Simulation summary

With r²SCAN, we obtain for La2Cu4AgGa3 (space group P-4m2, #115) a formation energy of -0.4 eV/atom.
Calculations on Pb4SeS3 (space group Cmmm) with HSE yield a calculated band gap of 0.7 eV.